Formula  Case  Theory  Remark  Reactive adsorption energy relative to the gas-phase molecule (negative = exothermic) [eV]
AlMeCl2 adsorbed on bare Co(0001)  coverage 1.19 per nm², reacted: split into AlCH3 (on Co) and 2 × Cl (on Co), 2 Al-Cl bonds opened  r2SCAN+rVV10  this method missed its lab check; counts from the monomer, though the vapour can be largely dimers  -2.45
adsorbed HCOOH on a fluorinated wz-ZnO (101̄0) surface carrying 11.9 F atoms per nm²  coverage 0.75 per nm², reacted: split into CHO2 (on Zn) and H (on O), 1 O-H bond opened  ωB97M-V//r2SCAN+rVV10  not checked against measurements; the surface is metastable, as it has a lower form; other products may be lower  -1.37
CF₂ on hydroxylated monoclinic HfO₂(001) with 7.6 bridging OH per nm²  coverage 0.95 per nm², reacted: split into CF (on Hf and O) and F (on Hf), 1 C-F bond opened  r2SCAN+rVV10  not checked against measurements; other products may be lower  -2.98
GaMe3 adsorbed on Ge(100)-(2×1), with one H on each dimer atom  coverage 0.78 per nm², reacted: split into GaC2H6 (on Ge) and CH3 (on Ge), 1 Ga-C bond opened  r2SCAN+rVV10  not checked against measurements; other products may be lower  -0.57
InMe3 adsorbed on Si(100)-(2×1), with one F on each dimer atom  coverage 0.85 per nm², reacted: split into InC2H6F (with F from the surface, unbound) and CH3 (on Si), 1 In-C bond opened  RPBE-D3//r2SCAN+rVV10  not checked against measurements; other products may be lower  -1.24
benzaldehyde adsorbed on Si0.5Ge0.5(100)-(2×1), with one H on each dimer atom  coverage 0.82 per nm², reacted: C7H7O (with H from the surface, on Si)  RPBE-D3//r2SCAN+rVV10  not checked against measurements; one random arrangement of the alloy; other products may be lower  -1.43
CF₂ on hydroxylated monoclinic ZrO₂(1̄11) with 4.5 bridging OH per nm²  coverage 0.75 per nm², reacted: split into CHOF (with OH from the surface, on Zr) and F (on Zr), 1 C-F bond opened  RPBE-D3//r2SCAN+rVV10  not checked against measurements; other products may be lower  -1.66
NF₃ on clean α-Al₂O₃(0001)  coverage 0.73 per nm², reacted: split into NO (with O from the surface, unbound) and 3 × F (on Al), 3 F-N bonds opened  HSE06-D3//r2SCAN+rVV10  not checked against measurements; other products may be lower  -6.30
HCOOH on clean β-Ga₂O₃(010)  coverage 0.73 per nm², reacted: split into CHO2 (on Ga) and H (on O), 1 O-H bond opened  ωB97M-V//r2SCAN+rVV10  the surface is metastable, as it has a lower form; other products may be lower  -3.35
adsorbed SiH₄ on the distorted bare c-TaN(100) surface  coverage 0.65 per nm², reacted: split into SiH2 (on N and Ta) and 2 × H (on Ta), 2 Si-H bonds opened  vdW-DF2  the same calculation in r2SCAN+rVV10 missed its lab check; the clean slab has a lower form in this method; the thin slab distorts; the surface is metastable, as it has a lower form; other products may be lower  -0.81
acetone adsorbed on amorphous SiO2 with 2.1 OSiMe3 and 2.1 OH per nm²  coverage 0.69 per nm², reacted: C4H9O (with CH3 from the surface, on Si)  r2SCAN+rVV10  not checked against measurements; one small patch, and a learned potential made the glass; the surface is metastable, as it has a lower form; other products may be lower  -1.66
HCOOH adsorbed on Mo(110), with half a layer of O in threefold hollows (2×1)  coverage 0.89 per nm², reacted: split into CHO2 (on Mo) and H (on O), 1 O-H bond opened  vdW-DF2  not checked against measurements; other products may be lower  -1.19
HfI4 adsorbed on Ir(111), with a quarter layer of O in fcc hollows (2×2)  coverage 0.98 per nm², reacted: split into HfI3 (on Ir and O) and I (on Ir), 1 Hf-I bond opened  rev-vdW-DF2  not checked against measurements; other products may be lower  -4.61
Ta(NMe2)5 adsorbed on bare AlN(10-10)  coverage 0.59 per nm², reacted: split into TaC8H24N4 (on Al and N) and C2H6N (on Al), 1 Ta-N bond opened  ωB97M-V//r2SCAN+rVV10  not checked against measurements; other products may be lower  -5.53
AlMe2(OiPr) adsorbed on bare CoSi2(111), ending in a Si-Co-Si trilayer  coverage 0.91 per nm², reacted: split into AlC4H10O (on Co and Si) and CH3 (on Si), 1 Al-C bond opened  vdW-DF2  not checked against measurements; counts from the monomer, though the vapour can be largely dimers; other products may be lower  -1.75
HfCl₄ on the bare Y₂O₃(111) surface, bixbyite structure  coverage 0.52 per nm², reacted: split into HfCl3 (on O and Y) and Cl (on Y), 1 Hf-Cl bond opened  ωB97M-V//r2SCAN+rVV10  not checked against measurements; other products may be lower  -5.67
CF2 adsorbed on bare MgO(100)  coverage 0.71 per nm², reacted: split into CO (with O from the surface, on Mg) and 2 × F (on Mg), 2 C-F bonds opened  HSE06-D3//r2SCAN+rVV10  not checked against measurements; other products may be lower  -3.71
SiCl4 adsorbed on bare TiN(111), ending in Ti  coverage 1.08 per nm², reacted: split into SiCl (on Ti) and 3 × Cl (on Ti), 3 Si-Cl bonds opened  r2SCAN+rVV10  this method missed its lab check; the slab's magnetism is unchecked; the slab's magnetism is probably much exaggerated; other products may be lower  -8.24
atomic O adsorbed on GaN(0001), with H on three in four of the top Ga atoms  coverage 0.95 per nm², reacted: OH (with H from the surface, on Ga)  HSE06-D3//r2SCAN+rVV10  not checked against measurements; the slab has an unscreened polarization field; other products may be lower  -5.66